First-principles data

Crystal & Symmetry & Case & Method & Remark & Result \\
\hline
[ZnI(H$_{2}$O)$_{5}$]⁺(aq) & - & geometry: octahedral, multiplicity: 1 & B3LYP-D4/C-PCM with no outer waters & - & bond length from Zn to I 2.703 Å; shortest bond length from Zn to water 2.157 Å; longest bond length from Zn to water 2.172 Å \\
free-standing (100) slab of polar orthorhombic (Pca21) ZrO$_{2}$ with 2 cation layers & - & P ∥ c, 2 × (O → 2 F) per face, 26 Å² cell & HSE06 on r2SCAN+rVV10 geometries & not checked against measurements; the k-mesh can miss a band edge & ionisation energy (mean of both faces) 10.60 eV; electron affinity (mean of both faces) 4.46 eV; theoretical band gap (counting any surface states) 6.14 eV \\
m-HfO$_{2}$ & - & $\mathrm{Co_{i}}$ defect, charge 0, spin 1/2, about C1 symmetry, nucleus: Co with 4 O at 1.92 to 2.16 Å and 5 Hf at 2.60 to 2.75 Å, part of the defect and with the most spin & DD-PBE0 on HSE06 geometries & - & net spin on the atom (in its Voronoi cell) 1.397 electrons \\
clean Si(111)-2×2 with adatoms & - & band of the Si-Si stretch of SiH3 bonded to Si (mixed with the Si-Si stretch of SiH2 bonded to two Si; motion of the slab's own bonds; one mode per cell) at the reacting site after the step Si2H6(g) → Si2H5* + H* (at an adatom and the nearest rest atom (bare Si and bare Si)), slab model with a cell area of 1.5 nm² & r2SCAN+rVV10 & not checked against measurements; this method's intensities are noisy on Si and Ge, and weak ones by twofold or more; the product may have lower forms & infrared intensity (per cell, field normal to the surface) 0.6 km/mol \\
wurtzite Al$_{0.75}$Sc$_{0.25}$N co-doped with Mg on 4.17% of cation sites and O on 4.17% of anion sites & - & fully relaxed Al$_{34}$Sc$_{12}$Mg$_{2}$N$_{46}$O$_{2}$ supercell, one special quasi-random structure & LDA & the same calculation in r2SCAN+rVV10 missed its lab check & optical permittivity perpendicular to c 5.10; optical permittivity along c 5.33 \\
gas-phase reaction TaCl$_{3}$I⁻ → TaCl$_{3}$ + I⁻ & - & - & ωB97M-V//ωB97X-D3(BJ) & not checked against measurements; a ground state's spin is unsure; spin-contaminated & dissociation energy at 0 K 1.95 eV \\
[Co(SO$_{4}$)(H$_{2}$O)$_{5}$]⁺(aq) & - & octahedral, singlet, ligand bound by 1 sulfuryl O; ligand, in any protonation state: sulfate & B3LYP-D4/C-PCM with no outer waters & - & highest harmonic wavenumber 3767 cm-1 \\
reduced-density amorphous InGaZnO$_{4}$ (ρ = 4.75 g cm⁻³) & - & O atom (bonded to 2 Ga and 1 Zn; 3.11 Å from the defect) at an O vacancy holding two H (charge +2; as one H on metal and a hydroxyl; the missing O was bonded to 2 In and 1 Zn; nearest metals In at 2.0 Å, Zn at 2.5 Å, Zn at 2.8 Å, Zn at 3.7 Å and Ga at 4.0 Å) & LAK on r2SCAN geometries & such values missed their lab check; a learned potential made the glass; includes a lasting rearrangement of the glass & quadrupole coupling C_Q of ¹⁷O -4.19 MHz \\
O1 Zn1 & - & $\mathrm{Vac_{Zn}}$-$\mathrm{N_{O}}$ associate, charge 0, spin 1/2, about C1 symmetry, nucleus: N with 1 O at 1.37 Å and 2 Zn at 1.99 Å, part of the defect and with the most spin & r2SCAN on HSE06 geometries & this charge is never the stable one & quadrupole coupling eQVzz/h of ¹⁴N -5.52 MHz; net spin on the atom (in its Voronoi cell) 0.696 electrons \\
α-quartz SiO2 & P3221 & Zr on Si's site next to interstitial H, charge 0, spin 1/2, about C1 symmetry, nucleus: O with 1 H at 0.98 Å, 1 Si at 1.67 Å and 1 Zr at 2.19 Å, 2.19 Å from the atom with the most spin & PBEsol on HSE06 geometries & this charge is never the stable one & isotropic ¹⁷O hyperfine coupling a -101 MHz; axial ¹⁷O hyperfine coupling b (A∥ = a + 2b) -2.03 MHz; quadrupole coupling eQVzz/h of ¹⁷O -6.45 MHz; net spin on the atom (in its Voronoi cell) 0.070 electrons \\
wurtzite AlN with Li on 4.17% of the cation sites and Ta on 4.17% of the cation sites & - & stress-free, one quasi-random Al44Li2Ta2N48 cell, single domain & r²SCAN & not checked against measurements & piezoelectric constant e33 1.70 C/m²; piezoelectric constant e31 -0.59 C/m²; piezoelectric constant e15 -0.28 C/m²; piezoelectric constant e31,f of a clamped film -1.14 C/m² \\
gaseous MoCl3(NCMe) & - & name: (acetonitrile)trichloromolybdenum & ωB97M-V//ωB97X-D3(BJ) & - & Mo 4d share of the orbital emptied by vertical ionization 66 %; Cl 3p share of the orbital emptied by vertical ionization 28 %; root-mean-square radius of the orbital emptied by vertical ionization 1.7 Å \\
interstitial H near the interface of Si$_{0.75}$Ge$_{0.25}$ on Si(001) with the Si$_{0.75}$Ge$_{0.25}$ coherently strained & - & 6.8 Å deep in the Si from interface 1, bonds to 2 Si at charge +1 vs. 1 Si at charge -1 & r²SCAN & one site in one model; the same calculation in HSE06 missed its lab check & transition level above valence band of Si0.75Ge0.25 (+1/-1) 0.30 eV \\
aqueous-phase acidic hydrolysis of the silicon–nitrogen bond by H$_{3}$O⁺ in silicon nitride modeled as the Si(NH$_{2}$)$_{3}$-NHSiH$_{3}$ cluster & - & associative pathway, 3 additional explicit waters, etchant concentration 1 mol/L & ωB97M-V/C-PCM//B3LYP-D4 & this method missed its lab check; probably overstates the barrier, as another protonated group would leave first; another path, with a much lower barrier, may be taken instead; ωB97M-V's Si-N barriers are far below those from measured etch rates & Gibbs energy barrier at 25 °C (largest rise from the reactants or any minimum reached first) 62.4 kJ/mol; log10 of the Eyring rate per bond in s⁻¹ (25 °C, 1 mol/L of etchant) 1.9 \\
the gas-phase dissociative ionization e⁻ + InMe(iPr) → In(iPr) + CH3⁺ + 2 e⁻ & - & - & PBE0-D3(BJ)//ωB97X-D3(BJ) & not checked against measurements & thermochemical threshold energy at 0 K 11.17 eV \\
clean TiN(100) surface & - & ordered monolayer of the amine C18H39N (R-NH2 → RNH2*, R = octadecyl), areal density 3.74 nm⁻², 1-molecule supercell & rev-vdW-DF2 & this kind of calculation missed its lab check; such tilts were far too large & tilt of the tails from the surface normal 51 degrees \\
aqueous-phase rupture of the Si–O linkage by HF in hafnium silicate modeled as the cluster Si(OH)$_{3}$-OHf(OH)$_{3}$ & - & associative pathway, 3 additional explicit waters, etchant concentration 1 mol/L & ωB97M-V/SMD//B3LYP-D4 & this method missed its lab check; the metal has fewer neighbors than in many solids, so may react far more easily than its film; the metal may hold too few waters; forms with a further bridge, which can be much lower, were left out & Gibbs energy barrier at 25 °C (largest rise from the reactants or any minimum reached first) 63.5 kJ/mol; log10 of the Eyring rate per bond in s⁻¹ (25 °C, 1 mol/L of etchant) 1.7 \\
Ge-H hydrolysis of GeH(GeH$_{3}$)$_{2}$-H by H2O (Ge cluster model, aqueous) & - & direct mechanism in pure water, no adduct, 4 extra explicit H2O & ωB97M-V/C-PCM//B3LYP-D4 & this method missed its lab check; ωB97M-V's barriers for Ge and SiGe are far above those from measured etch rates & Gibbs energy barrier at 25 °C (largest rise from the reactants or any minimum reached first) 205.6 kJ/mol; log10 of the Eyring rate per bond in s⁻¹ (25 °C, in pure water) -23.2 \\
clean NiAl(110) & - & HfCl4 adsorbed on a full inhibitor layer of aniline (bound by aniline → C6H6N* + ½ H2; 4.3 per nm²), 0.92 nm² periodic slab model & r2SCAN+rVV10 & not checked against measurements & molecular adsorption energy (negative if bound) -0.43 eV \\
the aqueous oxidation of the Ge-Sn bond of GeH3-SnH3 (a cluster model of GeSn) by HO2⁻ & - & 3 further explicit waters, etchant at 1 mol/L, one-step oxidation & r2SCAN-D4/SMD//B3LYP-D4 & this method missed its lab check; the change with temperature is unreliable & log10 of the Eyring rate per bond in s⁻¹ (80 °C, 1 mol/L of etchant) 1.8 \\
cleavage of the IrO–OH bond in gas-phase IrO(OH) & - & - & PBE0-D3(BJ)//ωB97X-D3(BJ) & not checked against measurements; a ground state's spin is unsure & bond dissociation energy at 0 K 4.31 eV \\
surface dissociation step PF$_{2}$* + * → PF* + F* on Al/Ir-terminated IrAl(110) & - & - & harmonic transition-state theory on optB88-vdW//rev-vdW-DF2 & the same calculation in rev-vdW-DF2 missed its lab check on barriers; an adsorbate has partly split; the saddle has no imaginary mode on a rigid slab; an earlier saddle may be higher & log10 of the backward rate constant in s⁻¹ (300 °C, per site at unit coverages) 10.6 \\
dissociative ionization of gaseous Hf(OH)$_{4}$ by electron impact to give Hf(OH)$_{3}$ + OH⁺ + 2 e⁻ & - & - & r2SCAN-D4//ωB97X-D3(BJ) & not checked against measurements & thermochemical threshold energy at 0 K 18.49 eV \\
Si_Zr defect in an MIM stack of orthorhombic Hf$_{0.5}$Zr$_{0.5}$O$_{2}$ between TiN(111) electrodes with an excess of 5.6 O/nm² & - & host: orthorhombic Hf$_{0.5}$Zr$_{0.5}$O$_{2}$, site coordination: 6 O, separation from the outer electrode plane at interface 2: 3.2 Å, density: 6.3×10¹³ cm⁻² & LAK & one site in one model; not checked against measurements & formation energy at the electrode's Fermi level (against Si and hcp Zr) 2.55 eV \\